r²SCAN run on HfZrTiN3 in P3m1, neutral B interstitial defect, 24 atoms per supercell finished: largest shift of a host atom = 0.598 Å
PET-OMat-S (machine-learned potential) run on HfPtSe2Te2 in P3m1, neutral Pt vacancy, 24-atom supercell, referenced to the pure elements (remark: doubtful: it includes the strain energy of another functional's geometry) finished: formation energy = 2.8 eV